DFT results

compound & space group & theory & net spin moment [μ_B/atom] \\
\hline
Co3Rh4Pt & P4/mmm & r²SCAN & 1.19 \\
Fe$_5$VSc$_3$ & R$\bar{3}$m & r²SCAN & 0.68 \\
Ag$_2$SiO$_3$ (silver metasilicate) & Cmc2$_1$ & r²SCAN+rVV10 & 0.00 \\
SiP2N4S & Pmmn & r²SCAN+rVV10 & 0.00 \\